| Crystal | Space group | System | Functional | Remark | Result |
|---|---|---|---|---|---|
| LiLuNiPb | #216 | - | MS2 | - | atomic volume 16.8 Å^3/atom |
| CO2-III | #64 | - | HSE06+D3 | - | calculated band-gap energy 8.33 eV |
| AgCdS4TlZn | #40 | - | HSE | - | heat of formation -0.50 eV/atom |
| GeMnRhZr | #216 | - | revPBE0 | - | calculated band-gap energy 1.62 eV |
| Al2CoSr | #63 | - | HSE | - | atomic volume 20.6 Å^3/atom |
| Hg3Mg4Se3Te4 | #160 | - | GGA-PBEsol | - | atomic volume 30.9 Å^3/atom |
| AsK3S4 | #217 | - | v2-sregTM | - | electron band mass 0.81 m_0 |
| C5FeO5 | #15 | P = 0.5 GPa | rVV10 | doubtful | hole conductivity effective mass (directional harmonic mean) 5.616 m_0 |